Within DFT-r2SCAN, InGa2Y2ScN6 (Amm2) (remark: doubtful: the cell and its end members may not have kept one structure) is found to have an energy of mixing ΔE_mix (reference states: InGa2Sc3N6 and InGa2Y3N6, both in space group Amm2) of -5.029 meV atom⁻¹.